First-principles data

| formula | system | method | remark | result |
|---|---|---|---|---|
| T-phase (P42/nmc) HfO$_2$ (112) film with 8 layers of metal ions and vacuum on both sides | indexed on a 3.6 × 3.6 × 5.2 Å cell, with 1 × (O replaced by NH) on each face per 36 Å² cell | r2SCAN+rVV10 | not checked against measurements; it may have no barrier to the lower form; sensitive to the arrangement of H; only metastable | magnitude of the difference between its faces' vacuum levels 0.00 eV; change in ionisation energy from the bare film (from the bulk band edge, mean of both faces) 1.09 eV |
| T-phase (P42/nmc) ZrO$_2$ (001) film with 6 layers of metal ions and vacuum on both sides | indexed on a 3.6 × 3.6 × 5.2 Å cell, with 2 H2O taken up on each face per 26 Å² cell | LDA on r2SCAN+rVV10 geometries | not checked against measurements; the film left that phase as it relaxed, and what it became depends on the search; sensitive to the arrangement of H | magnitude of the difference between its faces' vacuum levels 0.00 eV |
| polar o-phase (Pca21) Hf$_{0.5}$Zr$_{0.5}$O$_2$ (110) film with 8 layers of metal ions and vacuum on both sides | polar axis c, Hf and Zr in alternate planes, with 4 H2O taken up on each face per 37 Å² cell | r2SCAN+rVV10 | not checked against measurements; some molecules are loosely bound and turn easily; sensitive to the arrangement of H | magnitude of the difference between its faces' vacuum levels 0.00 eV; change in ionisation energy from the bare film (from the bulk band edge, mean of both faces) 0.63 eV |